Compound	Space group	Case	Theory	Calculated band gap [eV]
Al4PAs2Sb	Cm	-	HSE06	1.56
potassium lanthanum tantalum oxide (KLaTa2O6)	P4/mmm	-	HSE03	0.00
cubic spinel germanium nitride	-	-	LDA	1.91
sodium carbonate	P6_3/mmc	+4.5% (0001) biaxial strain	RPBE+D3	3.39
zirconium rhodium aluminum antimonide (Zr2Rh4AlSb)	R-3m	-	TPSS	0.00
Ge2SiN4	Cc	-	HSE06@PBE	3.68
ordered Sc0.4In0.2Al0.4N	C2/m	-	HSE06	2.68
hafnium titanium nitride (HfTiN)	Cmmm	-	PBE	0.00